Computed values

r²SCAN+rVV10 predicts that the etch step (*Si)(*SiH)2SiF + HF(g) + H2O(g) → (*SiH)2SiF2 + *SiH + H2O(g) (HF breaking the Si-Si back bond, with H2O as the proton's relay) on (110)-oriented silicon in which every top surface atom carries one H atom (1.25 nm² surface cell) (remark: the saddle covers only part of the step) has a change in the cell's outward dipole (at the transition state, from the surface before the step) of 0.32 e Å, a Hirshfeld charge of the reacting F atom (at the transition state) of -0.14 e and a Hirshfeld charge of the reacting O atom (at the transition state) of -0.08 e. rev-vdW-DF2 on r²SCAN+rVV10 geometries predicts that single Co atom on freestanding pristine graphene (remark: not checked against measurements; assumes that the spin changes freely) has a barrier to pass through the sheet from where it lands of 6.99 eV. r²SCAN on r²SCAN+rVV10 geometries predicts that an O atom (in C2H8GaHfO3; bonded to H and Hf; accepting an H bond from O) of the adsorbed product of the step Hf-O-H* + GaMe3 → Hf-O-GaMe2* + CH4 (earlier: HfCl4 binds at O-H and loses Cl as HCl, then H2O replaces the grafted group's Cl with OH, releasing HCl (three times)) on α-cristobalite SiO<sub>2</sub>(101) slab with single (Q3) silanols at a coverage of 4.9 nm⁻² (coverage = 0.61/nm2) (remark: the product may have lower forms) has a Bader charge of O (ground state) of -1.31 e, a Bader charge of O (with the core hole, counting its charge) of -0.77 e and an adsorbate's gain of Bader electrons with the core hole (which overstates the charge transfer) of 0.16. PBEsol + Landauer transport gives the (101) symmetric tilt grain boundary about the [010] axis in θ-CuAl<sub>2</sub>, with Mn replacing Al (with 1.08 solute atoms per square nanometre) (remark: the same calculation in r2SCAN missed its lab check on pure metals' clean boundaries; a lower structure of the clean boundary exists; what a magnetic solute adds depends strongly on the functional; may not be converged) a specific resistance of one spin channel alone (spin up) of 1.31 fΩ m² and a specific resistance of one spin channel alone (spin down) of 1.47 fΩ m². PBEsol ΔSCF on r²SCAN+rVV10 geometries gives a Si atom (in C4H12N2Si; bonded to 2 N, and to 2 Ru and Al of the surface) of reacted SiH2(NMe2)2 (split into C4H12N2Si (on Al and Ru) and 2 × H (on Ru)) on bare (110) face of RuAl (coverage = 1.00/nm2) (remark: not checked against measurements; other products may be lower) a core-level Si 2p3/2 binding-energy shift (relative to Si bonded to 2 H and 2 N in gaseous SiH2(NMe2)2, after adding the adsorbate-free surface's work function) of -1.43 eV. PBE0-D3(BJ)//ωB97X-D3(BJ) gives the gas-phase ion-pair formation e⁻ + GaMe2(OSiH3) → GaMe2⁺ + SiH3O⁻ + e⁻ (remark: not checked against measurements) a thermochemical threshold energy at 0 K of 7.58 eV. HISS gives regular O atom near the a-Al<sub>2</sub>O<sub>3</sub>/a-In<sub>3</sub>GaZn<sub>2</sub>O<sub>8</sub> interface (3.9 Å into the amorphous In3GaZn2O8 from interface 1, total charge +1, reaction: O-H → H on another O, sought towards the channel's middle) (remark: one path at one site in one model; may include a change elsewhere in the stack; more than one step, with one saddle converged; not checked against measurements) a forward barrier of 0.57 eV. HSE06 on r²SCAN geometries predicts that an O atom (bonded to 3 In and 1 Ga; 3.28 Å from the defect) at interstitial H (charge +1; as a hydroxyl; nearest metals Ga at 2.3 Å, Ga at 2.5 Å, In at 3.2 Å, Ga at 3.4 Å and In at 3.5 Å) in melt-quenched amorphous InGaZnO<sub>4</sub> (quench rate 270 K/ps) (remark: such values missed their lab check; a learned potential made the glass; includes a lasting rearrangement of the glass) has a quadrupole coupling C_Q of ¹⁷O of 2.65 MHz. r²SCAN + Landauer transport predicts that B at the Σ9 (114)[1-10] symmetric tilt grain boundary in bcc Mo (interstitial, 4.75 solute atoms per nm²) (remark: this method missed its lab check on pure metals' clean boundaries) has a specific resistance added to the clean boundary's of 0.171 fΩ m², a specific resistance of 1.06 fΩ m², a mean electron reflection probability of 56.6 % and a Landauer conductance per area of 0.5333 ×10¹⁵ S/m². DFT-r2SCAN predicts that As in an interstitial position in ceria (CeO<sub>2</sub>) has a distance from the As atom to its nearest neighbour, O (charge +5) of 1.74 Å, a distance from the As atom to its nearest neighbour, O (charge +3) of 1.90 Å and a distance from the As atom to its nearest neighbour, O (charge +2) of 1.92 Å. ωB97M-V//ωB97X-D3(BJ) gives a ligand-transfer intermediate in the gas-phase reaction Nb(CH<sub>3</sub>O)<sub>5</sub> + Al(CH<sub>3</sub>)<sub>3</sub> → Nb(CH<sub>3</sub>O)<sub>4</sub>(CH<sub>3</sub>) + Al(CH<sub>3</sub>O)(CH<sub>3</sub>)<sub>2</sub> (in the singlet state, with the new bonds and those yet to be cleaved) (remark: not checked against measurements) an enthalpy at 298 K relative to the separated reactants of -121.4 kJ/mol. HSE06 on r²SCAN+rVV10 geometries gives the 180° domain wall on (21-30) in wurtzite MgS (an IDB* with a kink every 2½ cells, whose step moves those kinks) (remark: not checked against measurements) a wall energy of 87.3 mJ/m² and a barrier for the whole wall to move one step of 66.6 mJ/m². HSE06 (relaxed in HSE06) gives an O vacancy occupied by two H in amorphous In-Zn oxide with In:Zn = 5:1 (averaged over sites) (remark: a learned potential made the glass; not checked against measurements; a larger cell would probably lower r2SCAN's barrier at some sites) a lowest single-hop barrier (charge 0, from two H on metals to one H on metal and a hydroxyl) of 1.10 eV. PBE0-D3(BJ)//ωB97X-D3(BJ) predicts that the gas-phase dissociative ionization e⁻ + HfF4(NMe3) → HfF4 + NMe3⁺ + 2 e⁻ (remark: not checked against measurements) has a thermochemical threshold energy at 0 K of 8.70 eV. transition-state theory on r²SCAN-D4//ωB97M-V gives the gas-phase reaction Ir(thd)(cod) + H2 → IrH(cod) + Hthd (cod: 1,5-cyclooctadiene, thd: 2,2,6,6-tetramethyl-3,5-heptanedionato) (remark: not checked against measurements; the saddle lies below the separated products; oxidative addition wasn't searched) a log10 of the rate per molecule in s⁻¹ under 100 Pa of the co-reactant (200 °C) of -9.9, a log10 of the rate per molecule in s⁻¹ under 100 Pa of the co-reactant (300 °C) of -6.2 and a log10 of the rate per molecule in s⁻¹ under 100 Pa of the co-reactant (400 °C) of -3.7. ωB97M(2) with measured sublimation enthalpies and rev-vdW-DF2's formation energy of the solid predicts that the reaction MoF6(g) + 7/2 SiH4(g) → MoSi2(s) + 3/2 SiF4(g) + 7 H2(g) (remark: the same calculation in ωB97M-V missed its lab check) has a reaction enthalpy at 298 K of -10.00 eV. scalar-relativistic Hartree-Fock predicts that a pair of neutral Ar and Zn atoms in vacuum (lowest-lying state found, measured from the free-atom dissociation limit) (remark: not checked against measurements) has an interaction energy (0.5 Å apart) of 1049.4 eV, an interaction energy (0.6 Å apart) of 567.3 eV, an interaction energy (0.7 Å apart) of 319.1 eV, an interaction energy (0.8 Å apart) of 192.7 eV, an interaction energy (0.9 Å apart) of 123.9 eV and an interaction energy (1 Å apart) of 82.93 eV. B2GP-PLYP-D3(BJ)//ωB97X-D3(BJ) predicts that gaseous TiCl(NMe2)⁻ (doublet, anion of: chloro(dimethylamido)titanium) (remark: a ground state's spin is unsure; spin-contaminated) has an electronic energy of the quartet relative to the doublet of 0.07 eV. HSE06 on r²SCAN+rVV10 geometries predicts that polar Pca2₁ ZrO<sub>2</sub> containing Y on 6.25% of cation sites together with compensating O-site vacancies on 1.56% of O sites (on a (111) polar-phase template at 0% epitaxial strain, in its own energetically favored orientation, one Zr<sub>30</sub>Y<sub>2</sub>O<sub>63</sub> quasirandom configuration) (remark: not checked against measurements) has a highest filled level relative to the polar Pca21 film's (aligned at the anions) of 0.00 eV and a lowest empty level relative to the polar Pca21 film's (aligned at the anions) of 0.00 eV. r²SCAN+rVV10 on r²SCAN geometries gives the recoil ejection of Cl from the surface of hydroxylated monoclinic HfO2(-111), with 2.3 terminal OH and 2.3 bridging OH per nm², then modified (OH replaced by Cl: 0.8 per nm²) (kick along the outward normal to the Cl atom, which has 3 Cl-Hf bonds to the surface and is outermost, 1.31 nm² cell at 0 K) (remark: not checked against measurements) a frozen-atom removal energy (to take neutral Cl far away with every atom frozen) of 5.63 eV. harmonic transition-state theory on optB88-vdW//rev-vdW-DF2 predicts that C<sub>2</sub>H<sub>2</sub>* → 2 CH* on O-precovered Ru(0001) (3.9 O/nm²) (surface cell area 1.02 nm²) (remark: the same calculation in rev-vdW-DF2 missed its lab check on clean surfaces' barriers; any barrier to entering the layer is left out) has a log10 of the reaction probability per collision from the gas (300 °C, if the layer doesn't block it) of 0.0. DFT-r2SCAN gives Co at the Ir(111)/TiN(111) coincidence interface with Ti-terminated TiN (most compressed Ir site, solute density 1/1.02 nm⁻², coincidence cell 16:13, twist 13.9°, ε(TiN) = 0.8%, 0.8%) (remark: not checked against measurements; an idealized interface, with no sites tried inside the TiN) a segregation energy from a substitutional site in bulk Ir (negative if bound) of -0.10 eV. RPBE + a wind-force scattering model gives the jump of one solute Co atom into a neighboring Rh vacancy in Rh (space group Fm-3m) (2.69 Å jump with fractional vector 0, 0.5, 0.5) (remark: the same calculation in r2SCAN missed its lab check; two electronic states nearly tie, and the other would give another value; its sign is often wrong in transition metals) an electron-wind coefficient K, the wind's effective charge times the resistivity (negative if pushed along the electron flow) (current along the jump) of 63 μΩ cm. r²SCAN-D4/SMD//B3LYP-D4 predicts that the Sn–O bond-breaking step in the wet etching of SnO<sub>2</sub> (modeled by the Sn(OH)<sub>3</sub>-OSn(OH)<sub>3</sub> cluster) by CH3COOH(aq) (3 additional explicit water molecules, 1 M etchant, pathway in which the metal first binds the incoming group) (remark: this method missed its lab check; includes the metal's uptake of water; the metal may hold too few waters; forms with a further bridge, which can be much lower, were left out) has a Gibbs energy of the reactant complex relative to the separated reactants (25 °C) of -55.8 kJ/mol, a Gibbs energy of the first transition state relative to the separated reactants (Sn-O forms, 25 °C) of -48.7 kJ/mol, a Gibbs energy of the intermediate relative to the separated reactants (with the bond whole and a new group other than water on the metal, 25 °C) of -100.7 kJ/mol, a Gibbs energy of the second transition state relative to the separated reactants (Sn-O forms and Sn-O breaks, 25 °C) of -55.9 kJ/mol and a Gibbs energy of the product complex relative to the separated reactants (25 °C) of -82.9 kJ/mol. r²SCAN+rVV10 gives a ferroelectric Pca2_1 Hf<sub>0.5</sub>Zr<sub>0.5</sub>O<sub>2</sub>(001) film sandwiched between W(110) electrodes under short-circuit conditions (8 cation planes thick, ordered alloy, bcc W strained to fit the film, abrupt single-domain model, polarization counted from cubic fluorite, with 1/6 O removed for each outermost cation at its top interface, polarized away from the top interface) (remark: not checked against measurements; includes any change in the interface's reconstruction) an energy change from the stoichiometric interface (relative to O2 at 0 K, uncorrected) of 4.40 eV per O removed. scalar-relativistic Hartree-Fock gives a pair of neutral F and Ta atoms in vacuum (for the lowest-energy unrestricted determinant found) (remark: unlike r2SCAN's) a net number of unpaired spins (0.7 Å apart) of 2, a net number of unpaired spins (0.9 Å apart) of 4, a net number of unpaired spins (1 Å apart) of 2, a net number of unpaired spins (1.1 Å apart) of 2, a net number of unpaired spins (1.2 Å apart) of 2 and a net number of unpaired spins (1.3 Å apart) of 2. PBE0-D3(BJ) predicts that the gas-phase reaction TeH(tBu) → TeH + tBu (remark: spin-orbit coupling is treated only roughly) has a bond dissociation enthalpy at 298 K of 187.6 kJ/mol and a reaction entropy at 298 K and 1 bar of 165 J/(mol K). ωB97M-V/SMD//B3LYP-D4 predicts that Ge–O bond cleavage in Ge(OH)<sub>2</sub>F-OGe(OH)<sub>3</sub> (a cluster model of GeO<sub>2</sub>) by HF in aqueous solution (3 additional explicit water molecules, 1 M etchant, associative mechanism) (remark: this method missed its lab check) has a Gibbs energy barrier at 25 °C (largest rise from the reactants or any minimum reached first) of 20.6 kJ/mol and a log10 of the Eyring rate per bond in s⁻¹ (25 °C, 1 mol/L of etchant) of 9.2. CCSD(T)//ωB97X-D3(BJ) predicts that the gas-phase dissociative ionization e⁻ + Pd(allyl)(OH) → Pd(allyl)⁺ + OH + 2 e⁻ (remark: not checked against measurements) has a thermochemical threshold energy at 0 K of 9.86 eV. r²SCAN+rVV10 gives the reaction [C6H4N3]* + MoCl5 → Cl* + [C6H4N3]MoCl4 at a full inhibitor layer of benzotriazole (bound by benzotriazole + NH2* → C6H4N3* + NH3; 3.4 per nm²), less one molecule per cell, on amorphous Si<sub>3</sub>N<sub>4</sub> with surface densities of 4.3 NH<sub>2</sub> and 4.3 NH per nm² (1.16 nm² supercell) (remark: one patch of a glass that a learned potential made; the slab has a lower form) a reacting Mo-N distance at the transition state of 3.07 Å, a reacting Cl-Si distance at the transition state of 2.31 Å, a reacting Mo-Cl distance at the transition state of 2.46 Å and a reacting N-Si distance at the transition state of 2.49 Å. r²SCAN on r²SCAN+rVV10 geometries predicts that a free-standing (-111) film of 6 cation layers cut from monoclinic (P21/c) HfO2 (bare, doped with 1 Be for Hf and 1 O vacancy per 44 Å² cell, dopants in the outermost cation layer) (remark: the same calculation in r2SCAN+rVV10 missed its lab check) has a segregation energy from the film's middle (negative if favorable) of -2.101 eV per Be. PBE0-D3(BJ) gives the gas-phase reaction Sn(NiPr2)4 → Sn(NHiPr)(NiPr2)3 + propene (remark: not checked against measurements) a reaction enthalpy at 298 K of 33.6 kJ/mol and a reaction entropy at 298 K and 1 bar of 213 J/(mol K).